DFT results

## substrate-free Hf₀.₅Zr₀.₅O₂ film with a thickness of 6 cation layers, cut parallel to the (010) plane of the polar Pca21 crystal, unpassivated surfaces, +1.5% equibiaxial strain, polar direction c, Hf and Zr ordered in alternate layers
one-shot HSE06 on r2SCAN+rVV10 orbitals and geometries results
remark: not checked against measurements; it may have no barrier to the lower form; only metastable; the k-mesh can miss a band edge
average bulk-based EA of the two surfaces: 2.84 eV

## freestanding (100)-oriented antipolar Pbca ZrO₂ thin film with a thickness of 6 cation layers, indexing cell 10.1 Å × 5.3 Å × 5.1 Å, H₂O uptake of 1 per 27 Å² per side
HSE06 on r2SCAN+rVV10 geometries results
remark: not checked against measurements; sensitive to the arrangement of H; the k-mesh can miss a band edge
average bulk-based EA of the two surfaces: 2.34 eV

## free-standing rutile (P42/mnm) TiO₂(100) slab with 6 cation layers, 2×2 surface supercell (54 Å²), each surface carrying 2 additional O as peroxo species
one-shot HSE06 on r2SCAN+rVV10 orbitals and geometries results
remark: not checked against measurements; one-shot gaps come out too wide in this compound; the k-mesh can miss a band edge
EA (average of both surfaces): 4.46 eV
calculated bandgap energy (counting any surface states): 4.05 eV

## free-standing (01-11) film of 8 cation layers cut from hexagonal (P-3m1) La2O3, indexed with a = 3.9 Å, b = 3.9 Å, c = 6.1 Å, no adsorbates
one-shot HSE06 on r2SCAN+rVV10 orbitals and geometries results
remark: not checked against measurements; the k-mesh can miss a band edge
average bulk-based EA of the two surfaces: 0.47 eV

## freestanding (011)-oriented monoclinic HfO₂ (P21/c) thin film with a thickness of 8 cation layers, uncovered surfaces, 2×1 periodic cell
one-shot HSE06 on r2SCAN+rVV10 orbitals and geometries results
remark: not checked against measurements; the k-mesh can miss a band edge
average bulk-based EA of the two surfaces: 1.35 eV

## freestanding (100)-oriented film of θ-phase Al₂O₃ (C2/m, 6 cation layers thick), 11.8 × 2.9 × 5.6 Å cell setting, 2×1 lateral supercell, uptake of 2 H₂O per 33 Å² of each surface
r2SCAN+rVV10 results
remark: not checked against measurements; sensitive to the arrangement of H; the k-mesh can miss a band edge
average bulk-based EA of the two surfaces: 0.47 eV

## (101̄0)-cut slab of B4 (wurtzite, P63mc) GaN with 3 cationic layers and vacuum on both sides, clean surface
HSE06 on r2SCAN+rVV10 geometries results
remark: not checked against measurements; the k-mesh can miss a band edge
average bulk-based EA of the two surfaces: 3.32 eV

## (0001)-cut slab of B4 (wurtzite, P63mc) AlN with 6 cationic layers and vacuum on both sides, (2×2) surface cell of 33 Å², Cl⁻ added to the positive face and H⁺ to the negative face, 3 of each
one-shot HSE06 on r2SCAN+rVV10 orbitals and geometries results
remark: not checked against measurements; sensitive to the arrangement of H; the k-mesh can miss a band edge
EA (bulk band edge, positive polar face): 3.67 eV
electron affinity E_vac − EC (bulk EC, surface with negative bound polarization charge): -0.77 eV